First-principles data

Q: What does PBEsol give for IrCo2Ni in P3m1?
A: The electronic density of states near the Fermi level (within about 0.4 eV) is 1.189 states/eV per atom, the spin polarization around the Fermi energy is -33.37 % and the largest local magnetic moment (spin contribution) is 1.843 μB.